Simulation summary

Ru3V2 (I4/mmm) / GGA-PBEsol / resistivity times mean free path, ρλ (in the basal plane) 9.736 10⁻¹⁶ Ω m² / resistivity times mean free path, ρλ (along c) 24.52 10⁻¹⁶ Ω m² / Poisson's ratio (Hill average) 0.329 / longitudinal speed of sound in a polycrystal 6.332 km/s / transverse speed of sound in a polycrystal 3.195 km/s / elastic Debye temperature 449.6 K
ordered GaSe0.75S0.25 (P63mc) / SevenNet-0+D3(BJ) (machine-learned potential) / elastic constant C44 6.77 GPa / Poisson's ratio (Hill average) 0.282
AlAs3NSb3 (Cm), +1.5% biaxial strain in the (001) plane / r²SCAN (remark: doubtful: it relaxed to a cell whose proportions differ from the given one's by over 8%; without LO-TO splitting) / highest zone-center phonon 690 cm-1
Mg5Si (P-62m) / rev-vdW-DF2 / volume 21.7 Å³/atom
NiRhScZn (F-43m) / r²SCAN / volume 14.1 Å³/atom
Cs2O6RuSr (Fm-3m) / GGA-PBEsol / bulk modulus 76 GPa
Co2Cu3NiSn6 (R-3) / GGA-PBEsol / lowest optical phonon at the zone centre (negative if imaginary) 82.46 cm⁻¹
AlIr2Mo (P4/mmm) / r²SCAN / lowest optical phonon at the zone centre (negative if imaginary) 114.1 cm⁻¹
AlCo6In2Sc3 (C2/m) / BEEF-vdW / density of states within about 0.4 eV of the Fermi level 0.544 states/eV per atom
AgSbSn2 (R3m) / r²SCAN+SOC / density of states within about 0.2 eV of the Fermi level 0.479 states/eV per atom / mean Fermi velocity 8.553 10⁵ m/s
CuTe4Zn3 (P-43m), -1% biaxial strain in the (110) plane / DFT-LDA / density of states within about 0.2 eV of the Fermi level 0.452 states/eV per atom / energy relative to the unstrained cell 1.352 meV/atom / mean in-plane stress, positive in tension -0.877 GPa
CdPt2Si2 (C2/m) / PET-OMAD-S (machine-learned potential) (remark: without LO-TO splitting) / highest zone-center phonon 383 cm-1